Calculated properties

PBE predicts that In<sub>2</sub>Zn<sub>2</sub>O<sub>5</sub> (P6<sub>3</sub>/mmc, no. 194) has a cell volume per atom of 13.5 Å³ per atom. SevenNet-l3i5 (machine-learned potential) gives AlInO<sub>3</sub> (Cm, no. 8) (uniaxial strain ∥ [001]: -0.75%) a cell volume per atom of 11.8 Å³ per atom.